DFT-PBEsol run on beta-gallium(III) nitride(110) surface, t_film = 6.4 Å finished: ionization potential (IP) = 5.87 eV; vs expt.: GaN (P63mc): ionisation energy = 7.5 eV (p-type; sum of electron affinity and band gap)
optB88-vdW run on Ni3Sn4(110) surface (No. 12), t_film = 7.7 Å (remark: doubtful: it includes the strain energy of another functional's geometry) finished: surface energy = 1.20 J m⁻²
SevenNet-l3i5 (machine-learned potential) run on Sc4AlGaN6 (Cm) (remark: doubtful) finished: Sc2AlN3–Sc2GaN3 mixing energy (Cmc21 endmembers as reference) = 2.285 meV atom⁻¹
LAK run on TaHfC2 (No. 187), point defect V_Hf[0], 32-atom cell, chemical potentials of the pure elements (remark: doubtful: it includes the strain energy of another functional's geometry) finished: E_f = 6.11 eV
DFT-PBE run on Li4H3ZnN3 (No. 44) finished: direction-averaged optical dielectric constant = 4.192
DFT-r2SCAN run on HfTa2C3(001) surface (No. 71), t_film = 19.2 Å finished: electronic DOS in a window of about ±0.2 eV centered on the Fermi energy = 0.258 states/eV per atom
DFT-PBEsol run on La2GaAl2As(010) surface (No. 44), t_film = 8.7 Å finished: electronic DOS in a window of about ±0.2 eV centered on the Fermi energy = 0.597 states/eV per atom
DFT-r2SCAN run on Hf2Ti2NbN5 (No. 44) finished: computed energy gap = 0.00 eV
DFT-PBE run on ordered Mg0.5Zn0.5O (No. 166), point defect Zn_Mg[0], 28-atom supercell under -1.6% (0001) biaxial strain ({111} of the parent cubic lattice), pure-element chemical potentials finished: E_f = 2.91 eV
DFT-PBE run on ordered BeAl1.5Ga0.5O4 (No. 6), point defect Cd_Al (site 2 of 3), 1 out of 9 finished: net spin magnetic moment per cell = 1 μ_B, largest local magnetic moment (spin contribution) = 0.436 μ_B
revPBE run on ScN (scandium mononitride), (001) film, with a thickness of about 11 Å (remark: doubtful) finished: electron work function = 3.40 eV
DFT-r2SCAN run on LaCe2Ir9 (No. 160) finished: formation energy from the elements = -0.64 eV atom⁻¹
WC+SOC run on GaAs (gallium(III) arsenide), (110) face, t_film = 8.1 Å finished: ionization potential (IP) = 4.98 eV; vs expt.: ionisation energy = 5.5 eV (zinc blende, single crystal, (110) face, cleaved in UHV)
DFT-HSE06 run on L12 Pd3Sn(111) surface, t_film = 4.7 Å finished: electron work function = 5.37 eV
revPBE run on zinc-blende cuprous bromide(110) surface, t_film = 6.1 Å finished: conduction band minimum below the vacuum level = 2.86 eV
PBE+D3(BJ) run on NiBr2 (R-3m), sheet, 2 layers finished: magnetization M = 0.67 μ_B/atom